First-principles data

1. wurtzite CoO(0001) with 5.7 bridging OH per nm² (a model of cobalt's native oxide), reaction O-H* + Ru(tmm)(CO)3 → O-Ru(CO)3(tmm·H)* (Ru(tmm)(CO)3 = tricarbonyl(trimethylenemethane)ruthenium) at a full inhibitor layer of butanethiol (bound by BuSH + OH* → C4H9S* + H2O; 5.7 per nm²), less one molecule per cell,, 1.40 nm² cell, gas at 10 Pa: transition-state theory on r2SCAN+rVV10 (remark: not checked against measurements; a higher saddle may lie on the way; from a constrained structure, not a true saddle; other bonds change too; with estimated vibrations) log10 kr (reverse reaction, kr in s⁻¹) at 250 °C -2.3
2. amorphous Al2O3 (7.2 OH/nm²) after O-H* + RuCp2 → O-Ru(C5H5)* + CpH, reaction Ru(C5H5)* + H2 → RuH(C5H5)* + H* (with that H on an atom that held the fragment), 1.11 nm² periodic slab, gas held at 10 Pa: transition-state theory on optB88-vdW//r2SCAN+rVV10 (remark: not checked against measurements; one patch of a glass that a learned potential made; the slab has a lower form) log10 kr (reverse reaction, kr in s⁻¹) at 250 °C 8.5
3. wurtzite-phase ZnO(0001) hydroxylated to a coverage of 5.6 bridge-bonded OH per nm², reaction [C4H9S]* + HfCl4 → Cl* + [C4H9S]HfCl3* at a full inhibitor layer of butanethiol (bound by BuSH + OH* → C4H9S* + H2O; 5.5 per nm²), 1.44 nm² periodic slab, gas held at 10 Pa: transition-state theory on r2SCAN+rVV10 (remark: not checked against measurements; from a constrained structure, not a true saddle; in the adsorbed product the ligand only bridges to the surface; other bonds change too; the polar slab has an unscreened field; the top may be a constrained point on the way into the layer; the top of the way in, as none of the reaction's own was located; with estimated vibrations) log10 kr (reverse reaction, kr in s⁻¹) at 250 °C 0.2
4. bare copper(100), reaction Ru(tmm)(CO)3 → Ru(tmm)(CO)2* + CO* (Ru(tmm)(CO)3 = tricarbonyl(trimethylenemethane)ruthenium) at a full inhibitor layer of butanethiol (bound by BuSH → C4H9S* + ½ H2; 5.9 per nm²), 1.01 nm² periodic slab, gas held at 10 Pa: transition-state theory on rev-vdW-DF2//r2SCAN+rVV10 (remark: not checked against measurements; a higher saddle may lie on the way; a product has no bond to the surface, and might desorb; a surface atom is drawn up, over an unknown barrier; an unconfirmed saddle; with estimated vibrations) log10 kr (reverse reaction, kr in s⁻¹) at 250 °C 7.4
5. bare ruthenium(0001), reaction Al(iBu)3 → Al(iBu)2* + iBu* (Al(iBu)3 = triisobutylaluminium) at a full inhibitor layer of (dimethylamino)trimethylsilane (bound by SiMe3(NMe2) → SiC5H14N* + ½ H2; 1.9 per nm²), less one molecule per cell,, 1.57 nm² periodic slab, gas held at 10 Pa: transition-state theory on r2SCAN+rVV10 (remark: not checked against measurements; from a constrained structure, not a true saddle; with estimated vibrations) log10 kr (reverse reaction, kr in s⁻¹) at 250 °C 8.1, log10 of the reactive uptake coefficient at 250 °C 0.0
6. TiN(111), with a full layer of O in the places of the next N, and H on one O in three, carrying the product of O-H* + CoCp(CO)2 → O-Co(CO)2* + CpH, reaction Co(CO)2* + H2 → Co(CO)(H2)* + CO, 0.93 nm² periodic slab, gas held at 10 Pa: transition-state theory on r2SCAN+rVV10 (remark: not checked against measurements; the precursor's own reaction is doubtful) log10 kr (reverse reaction, kr in s⁻¹) at 250 °C 11.5, Ea,des of the gaseous product at 250 °C (Arrhenius) 0.24 eV, log₁₀ of the Arrhenius prefactor for desorption of the gaseous reaction product, in s⁻¹, at 250 °C 14.3, log10 k_des (k_des in s⁻¹) for the gaseous product at 250 °C 12.1, log10 of the reactive uptake coefficient at 250 °C -15.2
7. hydroxylated h-La2O3(0001) with 10.0 OH nm⁻², reaction O-H* + Ru(EtCp)2 → O-Ru(EtCp)* + EtCpH (Ru(EtCp)2 = bis(ethylcyclopentadienyl)ruthenium) at a full inhibitor layer of aniline (bound by aniline + OH* → C6H6N* + H2O; 3.3 per nm²), less one molecule per cell,, 1.20 nm² periodic slab, gas held at 10 Pa: transition-state theory on HSE06-D3(BJ)//r2SCAN+rVV10 (remark: not checked against measurements; other bonds change too; the slab has a lower form; the surface has many forms, and lower ones may exist; with estimated vibrations) log10 kr (reverse reaction, kr in s⁻¹) at 250 °C 11.2
8. Si(100)-(2×1), with one H on each dimer atom, carrying the product of RuO4 → RuO3* + O* (with further changes of bonds, opening one of the surface's Si-Si bonds, with one of its O inserted into a bond of the surface), reaction RuO(μ-O)2* + H2 → RuH(OH)(μ-O)2*, 1.18 nm² periodic slab, gas held at 10 Pa: transition-state theory on HSE06-D3(BJ)//r2SCAN+rVV10 (remark: not checked against measurements; its electronic state is in doubt; other bonds change too; the precursor's own reaction is doubtful; the reference surface relaxed to a lower form; the surface rearranged as it relaxed) log10 kr (reverse reaction, kr in s⁻¹) at 250 °C -1.3
9. methylated amorphous SiO2 with 2.8 Si-CH3/nm² and 1.4 OH/nm² (model of SiOCH), reaction O-H* + SiH(NMe2)3 → O-SiH(NMe2)2* + HNMe2 (SiH(NMe2)3 = tris(dimethylamino)silane), 1.45 nm² periodic slab, gas held at 10 Pa: transition-state theory on optB88-vdW//r2SCAN+rVV10 (remark: r2SCAN+rVV10 missed its lab check on sticking probabilities; one patch of a glass that a learned potential made; the slab may have a lower form) log10 kr (reverse reaction, kr in s⁻¹) at 250 °C 0.9
10. bare tungsten(110), reaction HfCp(NMe2)3 → C11H22HfN3* + H* (by C-H scission; HfCp(NMe2)3 = (cyclopentadienyl)tris(dimethylamido)hafnium) at a full inhibitor layer of aniline (bound by aniline → C6H6N* + ½ H2; 2.7 per nm²), 1.48 nm² periodic slab, gas held at 10 Pa: transition-state theory on r2SCAN+rVV10 (remark: not checked against measurements; a product has no bond to the surface, and might desorb; with estimated vibrations) log10 kr (reverse reaction, kr in s⁻¹) at 250 °C 8.4
11. OH-terminated monoclinic HfO2(-111) (2.3 terminal and 2.3 bridging OH nm⁻²), reaction O-H* + HfCp(NMe2)3 → O-Hf(C5H5)(NMe2)2* + HNMe2 (HfCp(NMe2)3 = (cyclopentadienyl)tris(dimethylamido)hafnium), 1.31 nm² periodic slab, gas held at 10 Pa: transition-state theory on optB88-vdW//r2SCAN+rVV10 (remark: r2SCAN+rVV10 missed its lab check on sticking probabilities; a lower path may exist) log10 kr (reverse reaction, kr in s⁻¹) at 250 °C 9.4, log10 of the reactive uptake coefficient at 250 °C 0.0
12. bare molybdenum(110), reaction C12H28NSi* → CH2* + C11H26NSi* at a full inhibitor layer of (dimethylamino)dimethyl(octyl)silane (bound by SiMe2(nOct)(NMe2) → SiC12H28N* + ½ H2; 2.6 per nm²), 1.54 nm² supercell: transition-state theory on r2SCAN+rVV10 (remark: this method missed its lab check on layers' densities and losses; an unconfirmed saddle; the products may lie far above their lowest places; with estimated vibrations) log10 kr (reverse reaction, kr in s⁻¹) at 250 °C 6.7
13. amorphous MoO3 with 4.1 OH per nm² (a model of molybdenum's native oxide), reaction RuCp2 → C10H9Ru* + H* (by C-H scission, and then H2O leaves to the gas, taking the surface's OH with it; RuCp2 = bis(cyclopentadienyl)ruthenium), 1.46 nm² cell, gas at 10 Pa: transition-state theory on HSE06-D3(BJ)//r2SCAN+rVV10 (remark: r2SCAN+rVV10 missed its lab check on sticking probabilities; a lower path may exist; a spin crossing wasn't calculated; a structure isn't fully relaxed; from a constrained structure, not a true saddle; its electronic state is in doubt; one patch of a glass that a learned potential made; the path was followed in a higher electronic state; with estimated vibrations) log10 kr (reverse reaction, kr in s⁻¹) at 250 °C -8.2, log10 of the reactive uptake coefficient at 250 °C -10.1
14. bare C54-TiSi2(001), reaction C4H10O3P* + H2O → BuPO3H2 + OH* at a full inhibitor layer of butylphosphonic acid (bound by BuPO3H2 → PC4H10O3* + H*; 3.8 per nm²), 1.57 nm² cell, gas at 10 Pa: transition-state theory on rev-vdW-DF2//r2SCAN+rVV10 (remark: r2SCAN+rVV10 missed its lab check on layers' densities and losses; the saddle may be that of another motion; the slab has a lower form) log10 kr (reverse reaction, kr in s⁻¹) at 250 °C 12.3, log10 of the reactive uptake coefficient at 250 °C -22.1
15. amorphous Ta2O5 with 4.7 OH per nm², carrying the product of O-H* + RuCp2 → O-Ru(C5H5)* + CpH, reaction Ru(C5H5)* + H2 → RuH(C5H5)* + H* (with that H on an atom that held the fragment), 1.27 nm² cell, gas at 10 Pa: transition-state theory on r2SCAN+rVV10 (remark: not checked against measurements; one patch of a glass that a learned potential made; the slab has a lower form) log10 kr (reverse reaction, kr in s⁻¹) at 250 °C 6.4
16. Cu2O(100) with 5.6 bridging OH per nm² (a model of copper's native oxide), carrying the product of O-H* + Ru(EtCp)(dmpd) → O-Ru(EtCp)* + Hdmpd, reaction Ru(EtCp)* + H2 → RuH(EtCp)* + H* (with that H on an atom that held the fragment), 1.43 nm² periodic slab, gas held at 10 Pa: transition-state theory on HSE06-D3(BJ)//r2SCAN+rVV10 (remark: not checked against measurements; the precursor's own reaction is doubtful) log10 kr (reverse reaction, kr in s⁻¹) at 250 °C 4.0
17. H-terminated 4H-SiC(0001) (one H per surface Si atom), reaction Mo(PhEt)2 → Mo(PhEt)* + PhEt (Mo(PhEt)2 = bis(ethylbenzene)molybdenum), 0.98 nm² periodic slab, gas held at 10 Pa: transition-state theory on HSE06-D3(BJ)//r2SCAN+rVV10 (remark: r2SCAN+rVV10 missed its lab check on sticking probabilities; a lower path may exist; on the hexagonally stacked one of this polytype's two terraces) log10 kr (reverse reaction, kr in s⁻¹) at 250 °C 8.4
18. hydroxylated monoclinic ZrO2(-111), with 4.5 bridging OH per nm², carrying the product of O-H* + MoO2Br2 → O-MoO2Br* + HBr, reaction MoO2Br* + H2 → MoHO2* + HBr, 1.33 nm² periodic slab, gas held at 10 Pa: transition-state theory on r2SCAN+rVV10 (remark: not checked against measurements; the reference surface relaxed to a lower form) log10 kr (reverse reaction, kr in s⁻¹) at 250 °C 12.0, Ea,des of the gaseous product at 250 °C (Arrhenius) 0.25 eV, log₁₀ of the Arrhenius prefactor for desorption of the gaseous reaction product, in s⁻¹, at 250 °C 15.4, log10 k_des (k_des in s⁻¹) for the gaseous product at 250 °C 13.0, log10 of the reactive uptake coefficient at 250 °C -17.2
19. amorphous TiO2 with 4.1 OH/nm², reaction O-[C3H9Si]* + HfCl4 → O-HfCl3* + [C3H9Si]Cl at a full inhibitor layer of (dimethylamino)trimethylsilane (bound by SiMe3(NMe2) + H* → SiC3H9* + C2H7N; 3.4 per nm²), 1.46 nm² periodic slab, gas held at 10 Pa: transition-state theory on r2SCAN+rVV10 (remark: not checked against measurements; from a constrained structure, not a true saddle; includes a rearrangement of the surface; one patch of a glass that a learned potential made; the top may be a constrained point on the way into the layer; with estimated vibrations) log10 kr (reverse reaction, kr in s⁻¹) at 250 °C 0.8
20. bare Rh(111), reaction MoCl5 → MoCl4* + Cl* at a full inhibitor layer of butanethiol (bound by BuSH → C4H9S* + ½ H2; 7.0 per nm²), less one molecule per cell,, 0.99 nm² cell, gas at 10 Pa: transition-state theory on optB88-vdW//r2SCAN+rVV10 (remark: not checked against measurements; an inhibitor lifts off the surface, over an unknown barrier; each molecule is taken to wait as the bound ion; from a constrained structure, not a true saddle; includes a rearrangement of the surface; its electronic state is in doubt; r2SCAN+rVV10's magnetism here may be an artefact; the inhibitors move aside, over an unknown barrier; the reference layer relaxed to a lower form; the top may be a constrained point on the way into the layer; with estimated vibrations) log10 kr (reverse reaction, kr in s⁻¹) at 400 °C -13.8, log10 of the reactive uptake coefficient at 400 °C -24.1